amorphous HfO2 with 6.7 OH/nm², inhibitor layer of p-toluidine (bound by toluidine + OH* → C7H8N* + H2O), 1.19 nm² cell, 0.8 molecules per nm² by r2SCAN+rVV10 (remark: one patch of a glass that a learned potential made) -> mean N-Hf bond length to the surface 2.11 Å, mean Bader (QTAIM) charge of a molecule's largest adsorbed fragment -0.65 e, change in cell dipole moment relative to the uninhibited surface, positive with the positive end outward 0.00 e Å